DFT results

Q: What does r²SCAN give for tetragonal AlGaBaS4 (space group P4/nbm)?
A: The conduction-band effective mass is 0.40 mₑ.

Task: estimate the PET-OMat-S (machine-learned potential) result for orthorhombic TiSc2O5 (space group Cmcm) (remark: without LO-TO splitting).
Answer: maximum zone-center phonon frequency (no LO-TO splitting) 747 cm-1